Within r²SCAN, molybdenum mononitride (P6₃/mmc, #194) (uniaxially strained by +0.8% along [0001]) is found to have an average Poisson strain of -0.202 %.
MoPb₂ (P6₄22, #181) (uniaxially strained by -2.25% along [11̄00]) was studied in PBEsol, where its average Poisson strain equals 0.653 %.
alpha-quartz germanium oxide (P3₂21, #154) (uniaxially strained by -1.5% along [11̄00]) was studied in PBEsol, where its average Poisson strain equals 0.334 %.
Within r²SCAN, ordered Sn₀.₇₅Si₀.₂₅ (P4̄m2, #115) (uniaxially strained by -0.8% along [110]) is found to have an average Poisson strain of 0.258 %.
α-stannous oxide (uniaxially strained by +1.6% along [001]) was studied in PBE+D3(BJ), where its average Poisson strain equals -0.114 %.
Pd5GaAs (P4/mmm) (+1% uniaxial strain along [110]) was studied in PBEsol, where its average Poisson strain equals -0.306 %.
AlN (P63/mmc) (+0.75% uniaxial strain along [11-20]) was studied in PBEsol, where its average Poisson strain equals -0.088 %.
tetragonal zirconium oxide (uniaxially strained by +3% along [001]) was studied in PBEsol, where its average Poisson strain equals -0.305 %.